Task: estimate the DFT (r2SCAN) result for the PbO2 (100) surface (Pnnm, #58) (12.5 Å film).
Answer: specific surface energy 0.95 J/m²

Task: estimate the rev-vdW-DF2 result for Ge2O3 (R-3, #148).
Answer: harmonic average of the effective mass of holes over crystal directions 0.843 m_0

Q: What does r²SCAN+D3(BJ) give for MoReS2Te2 (P3m1, #156)?
A: The lattice parameter a is 3.318 Å and the c-axis lattice parameter is 26.52 Å.

Q: What does hybrid DFT (HSE06) give for the N_{i}^{0} defect in Sr2Au (I4/mcm, #140) (24-atom cell, Au-rich) (remark: doubtful: it includes the strain energy of another functional's geometry)?
A: The E_form is -0.91 eV.